Simulation summary

Calculations on the NbBr₅ adsorbate on the Si termination of NbSi₂(101̄2) with an existing CH₃ adlayer (6.5 CH₃ nm⁻²) (1.53 nm² surface supercell) with rev-vdW-DF2 (remark: the surface itself rearranges; includes a transfer of charge that depends on the cell, and is probably overstated; it may split as it lands; may include a further rebuilding of the surface) yield a length of the longest Nb-Br bond within the adsorbed species of 2.53 angstrom.